Computed values

Within r2SCAN+rVV10 on rescaled rev-vdW-DF2 geometries, a layer of atomic O on the Si-terminated MnP-type RhSi(011) surface (axes b < a < c, 5.1 O atoms/nm²) (remark: the same calculation in rev-vdW-DF2 missed its lab check on pure metals; metastable, as a structure with a displaced host atom lies lower) is found to have a mean adsorption energy per O atom (O taken from gaseous H2O minus H2, negative if exothermic) of -0.22 eV.
A Ni interstitial (Ni_i) in Si2CN4 (Aea2, #41) was studied in G0W0 from r2SCAN + r2SCAN relaxation energies (remark: a lower state may be missing; less sure for a partly filled d or f shell; a charge may not be stable; an unsure finite-size correction; the carriers may be the host's own; the host's gap may be too narrow; not converged with the cell's size; not checked against measurements), where its transition level above valence band (-2/-3) equals 6.54 eV.
gaseous Hf(MeCp)2Me (name: methylbis(methylcyclopentadienyl)hafnium) was studied in binary-encounter-Bethe (BEB) theory on G0W0 levels//ωB97X-D3(BJ) (remark: not checked against measurements), where its total electron-impact ionization cross section at 8 eV equals 0.824 Å², its total electron-impact ionization cross section at 10 eV equals 2.50 Å², its total electron-impact ionization cross section at 12 eV equals 4.72 Å², its total electron-impact ionization cross section at 15 eV equals 9.35 Å², its total electron-impact ionization cross section at 20 eV equals 17.9 Å² and its total electron-impact ionization cross section at 30 eV equals 29.8 Å².
the oxidative attack of Cl2 on the In–As bond of the In(OH)2(H2O)–AsH2 cluster model of InAs in water (3 further explicit waters, etchant at 1 mol/L, multistep oxidation) was studied in ωB97M-V/C-PCM//B3LYP-D4 (remark: this method missed its lab check; another path, with a much lower barrier, may be taken instead; rough, as its top isn't a saddle; the metal has fewer neighbors than in many solids, so may react far more easily than its film; the metal may hold too few waters; ωB97M-V's barriers on metals are below measured ones), where its Gibbs energy barrier at 25 °C (largest rise from the reactants or any minimum reached first) equals 7.8 kJ/mol and its log10 of the Eyring rate per bond in s⁻¹ (25 °C, 1 mol/L of etchant) equals 11.4.